Simulation summary

PBE predicts that gamma-molybdenum monocarbide(11-20) surface [P-6m2] (slab thickness = 7.3 Å) has an average nearest-neighbour interatomic distance of 2.115 angstrom, a vertical distance between the film's topmost and bottommost nuclei of 5.641 angstrom and a minimum interatomic distance of 2.028 angstrom.
PBEsol predicts that the (001) facet of yttrium indium nitride (YInN2) [I41/amd] (slab thickness = 7.0 Å) has an average nearest-neighbour interatomic distance of 2.290 angstrom, a vertical distance between the film's topmost and bottommost nuclei of 4.727 angstrom and a minimum interatomic distance of 2.251 angstrom.
PBEsol predicts that B1 lead(II) sulfide(001) surface (slab thickness = 14.8 Å) has an average nearest-neighbour interatomic distance of 2.818 angstrom, a vertical distance between the film's topmost and bottommost nuclei of 11.60 angstrom and a minimum interatomic distance of 2.780 angstrom.
PBEsol predicts that a (111)-oriented film of intermetallic AuIn2 (~11 Å thick, outermost In replaced by Al) has an average nearest-neighbour interatomic distance of 2.777 angstrom, a separation of the outermost nuclei along the surface normal of 8.589 angstrom and a first-neighbor distance from a substitutional site to the film's host atoms of 2.710 angstrom.
PBEsol gives the (100) facet of tantalum tungsten silicide (TaWSi4) [C2/m] (slab thickness = 12.0 Å) an average nearest-neighbour interatomic distance of 2.576 angstrom, a vertical distance between the film's topmost and bottommost nuclei of 10.41 angstrom and a minimum interatomic distance of 2.538 angstrom.
PBEsol gives an ultrathin sheet of SrBa3F4I4 an average nearest-neighbour interatomic distance of 2.855 angstrom, a separation of the outermost nuclei along the surface normal of 6.059 angstrom, an a-axis length of 6.201 angstrom and an average bond length from Sr to its 4 closest atoms of 2.483 angstrom.
r²SCAN gives the (010) surface of Sr3P4 [Fdd2] (12.9 Å film) an average nearest-neighbour interatomic distance of 2.582 angstrom, a vertical distance between the film's topmost and bottommost nuclei of 11.42 angstrom and a minimum interatomic distance of 2.219 angstrom.
PBEsol gives the (10-10) facet of scandium indium aluminum oxide (ScInAl2O6) [P-3m1] (slab thickness = 8.4 Å) an average nearest-neighbour interatomic distance of 1.895 angstrom, a vertical distance between the film's topmost and bottommost nuclei of 7.671 angstrom and a minimum interatomic distance of 1.758 angstrom.
PBE gives ferroelectric orthorhombic hafnia(100) surface (slab thickness = 7.9 Å) an average nearest-neighbour interatomic distance of 2.014 angstrom, a vertical distance between the film's topmost and bottommost nuclei of 7.419 angstrom and a minimum interatomic distance of 1.979 angstrom.
PBEsol predicts that α-tellurium dioxide(001) surface [P41212] (slab thickness = 5.6 Å) has an average nearest-neighbour interatomic distance of 1.907 angstrom, a vertical distance between the film's topmost and bottommost nuclei of 4.042 angstrom and a minimum interatomic distance of 1.848 angstrom.
LDA gives eta2-CuAl(010) surface [C2/m] (slab thickness = 6.0 Å) an average nearest-neighbour interatomic distance of 2.445 angstrom, a vertical distance between the film's topmost and bottommost nuclei of 4.187 angstrom and a minimum interatomic distance of 2.389 angstrom.
PBEsol gives the (001) surface of Pt2GeSi [P21/c] (7.3 Å film) an average nearest-neighbour interatomic distance of 2.397 angstrom, a vertical distance between the film's topmost and bottommost nuclei of 5.825 angstrom and a minimum interatomic distance of 2.343 angstrom.
PBEsol gives the (010) facet of arsenopyrite (iron arsenic sulfide) (slab thickness = 5.6 Å) (remark: doubtful) an average nearest-neighbour interatomic distance of 2.186 angstrom, a vertical distance between the film's topmost and bottommost nuclei of 4.329 angstrom and a minimum interatomic distance of 2.105 angstrom.
PBE predicts that B27 titanium monosilicide(001) surface (slab thickness = 7.5 Å) has an average nearest-neighbour interatomic distance of 2.461 angstrom, a vertical distance between the film's topmost and bottommost nuclei of 6.625 angstrom and a minimum interatomic distance of 2.371 angstrom.
PBEsol gives intermetallic PtCu5(10-10) surface [P-3m1] (slab thickness = 6.8 Å) an average nearest-neighbour interatomic distance of 2.474 angstrom, a vertical distance between the film's topmost and bottommost nuclei of 5.652 angstrom and a minimum interatomic distance of 2.436 angstrom.
r²SCAN predicts that Pb4S2SeTe(100) surface [C2/m] (slab thickness = 21.1 Å) has an average nearest-neighbour interatomic distance of 2.883 angstrom, a vertical distance between the film's topmost and bottommost nuclei of 21.00 angstrom and a minimum interatomic distance of 2.599 angstrom.
PBE predicts that the (11-20) surface of HfNbCN [R3m] (8.0 Å film) has an average nearest-neighbour interatomic distance of 2.126 angstrom, a vertical distance between the film's topmost and bottommost nuclei of 6.388 angstrom and a minimum interatomic distance of 2.063 angstrom.
rev-vdW-DF2 predicts that an ultrathin sheet of graphite (carbon) [P63/mmc] (thickness of 3 layers) has an average nearest-neighbour interatomic distance of 1.423 angstrom, a separation of the outermost nuclei along the surface normal of 6.700 angstrom and a mean interlayer spacing ⟨d⟩ of 3.350 angstrom.
PBEsol gives Al2InP2As(11-20) surface [P3m1] (slab thickness = 8.0 Å) an average nearest-neighbour interatomic distance of 2.391 angstrom, a vertical distance between the film's topmost and bottommost nuclei of 6.753 angstrom and a minimum interatomic distance of 2.340 angstrom.
PBEsol gives intermetallic Fe2CoAu(110) surface [Pmmm] (slab thickness = 4.3 Å) an average nearest-neighbour interatomic distance of 2.399 angstrom, a vertical distance between the film's topmost and bottommost nuclei of 2.645 angstrom and a minimum interatomic distance of 2.316 angstrom.
PBE gives the (11-20) facet of magnesium cadmium zinc telluride (MgCdZnTe3) [P3m1] (slab thickness = 4.5 Å) an average nearest-neighbour interatomic distance of 2.688 angstrom, a vertical distance between the film's topmost and bottommost nuclei of 2.941 angstrom and a minimum interatomic distance of 2.598 angstrom.
PBE gives a (11-20)-oriented film of dicalcium nitride (~9 Å thick, outermost Ca replaced by Sr) an average nearest-neighbour interatomic distance of 2.330 angstrom, a separation of the outermost nuclei along the surface normal of 7.520 angstrom and a first-neighbor distance from a substitutional site to the film's host atoms of 2.323 angstrom.
PBE+D3(BJ) gives an ultrathin sheet of ordered W0.5Mo0.5Te2 [Pmn21] (thickness of 2 layers) an average nearest-neighbour interatomic distance of 2.740 angstrom, a separation of the outermost nuclei along the surface normal of 11.00 angstrom and a mean interlayer spacing ⟨d⟩ of 6.840 angstrom.
PBE predicts that the (11-20) surface of In4AlN2Sb3 [R3m] (8.3 Å film) has an average nearest-neighbour interatomic distance of 2.392 angstrom, a vertical distance between the film's topmost and bottommost nuclei of 7.802 angstrom and a minimum interatomic distance of 2.117 angstrom.
PBE gives ZnYAsO(100) surface [P4/nmm] (slab thickness = 5.9 Å) an average nearest-neighbour interatomic distance of 2.308 angstrom, a vertical distance between the film's topmost and bottommost nuclei of 4.481 angstrom and a minimum interatomic distance of 2.121 angstrom.
PBE predicts that copper(I) oxide(111) surface [Pn-3m] (slab thickness = 9.9 Å) has an average nearest-neighbour interatomic distance of 1.869 angstrom, a vertical distance between the film's topmost and bottommost nuclei of 8.876 angstrom and a minimum interatomic distance of 1.842 angstrom.
PBEsol predicts that monoclinic trinickel tetraselenide(001) surface (slab thickness = 15.8 Å) has an average nearest-neighbour interatomic distance of 2.333 angstrom, a vertical distance between the film's topmost and bottommost nuclei of 15.08 angstrom and a minimum interatomic distance of 2.244 angstrom.
r²SCAN predicts that the (001) surface of RuIn3 [P42/mnm] (7.2 Å film) has an average nearest-neighbour interatomic distance of 2.675 angstrom, a vertical distance between the film's topmost and bottommost nuclei of 6.889 angstrom and a minimum interatomic distance of 2.615 angstrom.
PBEsol predicts that ordered Ta0.5Nb0.5Te4(100) surface [P422] (slab thickness = 13.0 Å) has an average nearest-neighbour interatomic distance of 2.865 angstrom, a vertical distance between the film's topmost and bottommost nuclei of 10.71 angstrom and a minimum interatomic distance of 2.841 angstrom.
rVV10 gives an ultrathin sheet of ordered Sn0.5Ge0.5Se [Pmc21] (thickness of 2 layers) an average nearest-neighbour interatomic distance of 2.665 angstrom, a separation of the outermost nuclei along the surface normal of 8.578 angstrom and a mean interlayer spacing ⟨d⟩ of 5.764 angstrom.
PBE+D3(BJ) gives a sheet of AlCl3 [C2/m] (3 layers) an average nearest-neighbour interatomic distance of 2.332 angstrom, a separation of the outermost nuclei along the surface normal of 14.43 angstrom and a mean interlayer spacing ⟨d⟩ of 5.879 angstrom.
PBEsol gives a (111)-oriented film of nickel disilicide (~9 Å thick, outermost Si replaced by V) an average nearest-neighbour interatomic distance of 2.310 angstrom, a separation of the outermost nuclei along the surface normal of 7.742 angstrom and a first-neighbor distance from a substitutional site to the film's host atoms of 2.351 angstrom.